First-principles data

Formula & Space group & Functional & Spin polarisation of a current along its best direction [%] & Largest altermagnetic splitting [eV] & Mean altermagnetic splitting [eV] \\
\hline
Na6FeCl8 & Fm-3m, #225 & r2SCAN+U & 0.0 & 0.00 & 0.000 \\